DFT results

HSE predicts that C1 N2 O2 Y2(11-20) (space group P-3m1, trigonal) (7.4 Å slab) has a mean distance to the nearest neighbour of 1.752 Å, a distance between the film's outermost nuclei of 5.543 Å and a shortest distance between two atoms of 1.222 Å. PET-OMat-S (machine-learned potential) predicts that Ge2 S8 Si1 Sn1 (space group P2, monoclinic) has an elastic Debye temperature of 237.4 K. r²SCAN predicts that francium astatide(110) (space group Pm-3m, cubic) (6.6 Å slab) has an electron affinity of 1.75 eV. MACE-MPA-0 (machine-learned potential) predicts that substitutional O on the N site in C1 Hf2 N1 (space group I41/amd, tetragonal) (site fraction 1/8) has a substitution energy of -1.52 eV. r²SCAN gives substitutional Ga on the Si site in C2 Si1 Ti1 (space group P3m1, trigonal) (site fraction 1/9) a substitution energy of 2.11 eV. SevenNet-0 (machine-learned potential) gives substitutional Mg on the Bi site in Bi1 Ga1 O3 (space group Pmc21, orthorhombic) (site fraction 1/6) (remark: doubtful: it relaxed to a cell whose proportions differ from the given one's by over 8%) a substitution energy of -1.98 eV. GGA-PBEsol gives As1 Ru5 Ta2(100) (space group Pbam, orthorhombic) (13.5 Å slab) a calculated band gap of 0.00 eV. GGA-PBEsol predicts that BaAgSF (space group P4/nmm) has a volume of 20.2 Å³ per atom.